crystal; symmetry; theory; remark; LiNbO3–LiTaO3 mixing energy (R-3c endmembers as reference) [meV atom⁻¹]
rhombohedral NbTaLi2O6; R-3; PBE; doubtful: the cell and its end members may not have kept one structure; -1.563